amorphous indium gallium oxide with an atomic In:Ga ratio of 1:1, O atom (neighbours Ga at 1.88 Å (which has 4 O), In at 2.12 Å (6 O), In at 2.25 Å (6 O); 1.91 Å from the defect) at an O vacancy (charge +1; the missing O was bonded to 1 In and 2 Ga; nearest metals Ga at 1.7 Å, Ga at 2.0 Å, In at 2.3 Å, In at 3.5 Å and In at 3.5 Å) by HSE06 on r²SCAN geometries (remark: not checked against measurements; a learned potential made the glass; this form is never the stable one in HSE06) → one-third of the trace of the ¹⁷O hyperfine tensor -64.2 MHz, smallest-magnitude ¹⁷O A-tensor principal component -48.5 MHz, ¹⁷O hyperfine principal value (intermediate in magnitude) -49.3 MHz, principal ¹⁷O hyperfine coupling constant of largest magnitude -94.7 MHz